First-principles data

## WRe [R-3m], at 16 GPa
PET-MAD-S 1.6 (machine-learned potential) results
enthalpy relative to the CsCl type structure: 236.3 meV/atom

## SbRhS4, ultrathin sheet
rSCAN results
electron affinity: 5.65 eV

## zircon-type ScPO4 [I41/amd], +0.5% biaxial strain in the (001) plane
DFT (PBEsol) results
remark: without LO-TO splitting
highest zone-center phonon frequency: 1051 cm⁻¹

## nickel thiophosphate [C2/m], -0.75% biaxial strain parallel to (001)
rVV10 results
net magnetic moment: 0.00 μB per atom

## lead zirconium tin oxide (Pb3ZrSn2O9) [P-3m1]
DFT (PBE) results
lattice constant a: 5.862 Å
lattice constant c: 7.187 Å
density: 8.495 g/cm³
mean distance to the nearest neighbour: 2.215 Å

## tantalum tin platinum sulfide (TaSnPtS6) [P3m1], pressurized to 2 GPa
rev-vdW-DF2 results
volume: 19.4 Å³ per atom

## Sc-In compound Sc2In [P6_3/mmc]
SCAN results
density of states within about 0.2 eV of the Fermi level: 1.246 states/eV per atom

## ordered In0.5Al0.5Te [R-3m]
DFT-LDA results
density of states within about 0.2 eV of the Fermi level: 0.185 states/eV per atom
mean Fermi velocity: 6.840 10⁵ m/s

## FePd [C2/m]
DFT (PBE) results
density of states within about 0.2 eV of the Fermi level: 0.690 states/eV per atom
mean Fermi velocity: 3.725 10⁵ m/s
spin polarisation near the Fermi level: -61.38 %
largest spin moment on one atom: 2.940 μB
measured: FePd (CuAu (L1_0) type, ordered, P4/mmm): ordered moment = 2.9 μB (for Fe, extrapolated to 0 K, neutron diffraction and magnetization)

## cobalt ruthenium nickel silicide (CoRuNi2Si4) [Pm]
TPSS results
density of states within about 0.2 eV of the Fermi level: 0.378 states/eV per atom
spin polarisation near the Fermi level: -33.08 %
largest spin moment on one atom: 0.385 μB

## Mo2W2S5Se3 [P3m1]
RPBE results
calculated band gap: 0.69 eV

## titanium vanadium oxide (TiVO4) [P-42_1m], uniaxially strained by -3% along [001]
PET-OMat-S (machine-learned potential) results
volume: 10.4 Å³ per atom

## MgZn2O3 [P3m1], -0.75% biaxial strain in the (10-10) plane
DFT-LDA results
mean electron effective mass: 0.24 electron masses

## Ti-Co-Ga compound TiCoGa5 [P4/mmm], pressurized to 6 GPa
DFT (PBE) results
density of states within about 0.2 eV of the Fermi level: 0.389 states/eV per atom

## calcium chloride [Fm-3m], +3% biaxial strain parallel to (001)
HSE06+D3(BJ) results
calculated smallest direct gap: 6.115 eV
measured: unstrained CaCl2 (Pnnm): band gap = 10.5 eV (single crystal, XPS and quantum yield)

## germanium-II
DFT (PBEsol) results
density of states within about 0.2 eV of the Fermi level: 0.411 states/eV per atom
mean Fermi velocity: 13.18 10⁵ m/s

## cubic strontium stannate [Pm-3m]
DFT (PBEsol) results
lowest optical phonon at the zone centre (negative if imaginary): 60.19 cm⁻¹
mean electronic relative permittivity: 4.304
long-wavelength refractive index (mean over directions): 2.075
birefringence (extraordinary less ordinary index): 0.000

## SnCdSSe, sheet, -0.8% biaxial strain in its plane
DFT-LDA results
remark: doubtful
ionization potential: 4.49 eV

## titanium palladium silicide (TiPdSi2) [Pmn2_1]
DFT (PBEsol) results
formation energy: -0.60 eV per atom

## InGaSSe [P-6m2], +2% biaxial strain in the (0001) plane
PET-MAD-S 1.6+D3(BJ) (machine-learned potential) results
volume: 25.7 Å³ per atom

## TiSiC2 [P63mc]
DFT (PBEsol) results
lattice constant a: 3.226 Å
lattice constant c: 10.29 Å
density: 3.580 g/cm³
mean distance to the nearest neighbour: 1.916 Å
shortest distance from C to its first shell of neighbours: 1.880 Å
longest distance from C to its first shell of neighbours: 2.105 Å

## titanium cobalt antimonide (Ti5CoSb2) [I4/mcm]
DFT (PBE) results
calculated band gap: 0.00 eV

## Cd2Bi2S4IBr [Cm], +2.4% biaxial strain in the (001) plane
DFT (PBEsol) results
volume: 25.9 Å³ per atom

## cubic barium titanium oxide [Pm-3m], -1.6% biaxial strain parallel to (001)
GW (G₀W₀@PBEsol) results
calculated smallest direct gap: 3.304 eV
measured: unstrained BaTiO3 (Pm-3m): band gap = 3.41 eV (thermal gap from high-temperature equilibrium conductivity (above 600 C), conductivity minimum vs PO2)

## Co-Pt-Ni-Cu compound CoPt3Ni2Cu6 [Pmm2]
DFT (PBE) results
density of states within about 0.4 eV of the Fermi level: 0.802 states/eV per atom
spin polarisation near the Fermi level: -22.95 %
largest spin moment on one atom: 1.685 μB

## magnesium zinc indium oxide (MgZnIn4O8) [F-43m]
DFT (PBEsol) results
calculated smallest direct gap: 1.425 eV

## lithium magnesium oxide (LiMgO2) [P4/mmm], pressurized to 10 GPa
DFT (PBEsol) results
density of states within about 0.2 eV of the Fermi level: 0.608 states/eV per atom
mean Fermi velocity: 3.176 10⁵ m/s
elastic constant C11: 395.5 GPa
elastic constant C12: 100.2 GPa
elastic constant C13: 57.38 GPa
elastic constant C33: 80.67 GPa

## Fe-Co-Ni compound FeCo4Ni3 [P-4m2]
WC results
net magnetic moment: 1.38 μB per atom

## NiPO3, sheet
r2SCAN meta-GGA results
remark: not the ground state
electron affinity: 5.42 eV

## Al [Fmmm]
DFT (PBE) results
density of states within about 0.4 eV of the Fermi level: 0.388 states/eV per atom

## sinoite (disilicon dinitride oxide)
PET-OMat-S+D3(BJ) (machine-learned potential) results
shear modulus (Hill average): 89.80 GPa
Young's modulus (Hill average): 207.1 GPa
measured: shear modulus = 100 GPa (ceramic, 99.6% dense), Young's modulus = 222 GPa (ceramic, hot pressed with 5 wt% MgO, 99% dense)

## Co-Pt-Pd compound Co7PtPd6 [P4/mmm]
EAM (force field) results
remark: without LO-TO splitting
highest zone-center phonon frequency: 258 cm⁻¹